crystal & case & method & remark & net number of Rh atoms deposited per unit area per cycle at 300 °C [atoms/nm²] \\
\hline
thermal atomic layer deposition of Rh on Rh(211) using [RhCl(PF₃)₂]2 and NH₃ & doses: 10 Pa for 2 s then 100 Pa for 10 s, with 5 s purges & a mean-field microkinetic model on optB88-vdW//rev-vdW-DF2 (worse than guessing on published processes) & this model missed its lab check; every site acts as a step edge in the model; self-limited growth, with solid Rh2P favoured; not yet steady & 2.8 \\